Calculated properties

Within r2SCAN meta-GGA, dilute-limit Ge incorporation in bcc tungsten is found to have a ΔH_sol(Ge on W site) of 1.19 eV, a solution energy of Ge on the W site at saturation of 1.19 eV and a volume change per Ge atom substituting for W of -1.5 Å3.